francium scandium silver chloride Fr2ScAgCl6 (I4/mmm), O-on-Cl substitution (OCl), 1 in 18 by r2SCAN+D3(BJ) → total spin moment m_s of the cell 1 Bohr magnetons, maximum local spin moment 0.202 Bohr magnetons
Ca2MgAsSb (Cmc21), (100) face, 4.4 Å film by r2SCAN+D3(BJ) → specific surface energy 0.88 J m-2
V4MoMn5 (P4/mmm) by r2SCAN → cell volume per atom 11.9 Å3/atom
thorium nitride iodide (P4/nmm) by TASK (remark: doubtful) → hole effective mass (harmonic mean over directions) 1.071 m₀